Computed values

Compound, System, Method, Remark, Ead (negative values indicate attraction to the surface) [eV]
"acetylacetone (enol) adsorbed on diamond(111), with one H on each top C atom", "molecular adsorption, coverage 1.14 nm⁻²", RPBE-D3//r²SCAN+rVV10, not checked against measurements, -0.46